compound & case & functional & remark & log10 of the ratio of the uptake rate on Ru(0001) to that on SiOCH at 150 °C \\
\hline
bare Ru(0001) versus methylated amorphous SiO2 (a model of SiOCH), with 2.8 Si-CH3 and 1.4 OH per nm² & initial uptake of tricarbonyl(trimethylenemethane)ruthenium after the inhibitor N,N-dimethylaniline (100 Pa; a layer with a one-molecule gap in each cell wherever it stays), precursor at 10 Pa & transition-state theory on rev-vdW-DF2//r²SCAN+rVV10 (no better than guessing on published processes) & this method missed its lab check on sticking probabilities; first steps on ideal surfaces, not a film's selectivity; one patch of a glass that a learned potential made; the slab may have a lower form; this approach missed its lab check on selectivity; uptake on Ru(0001) may be too high; uptake on SiOCH may be too low & 11.3 \\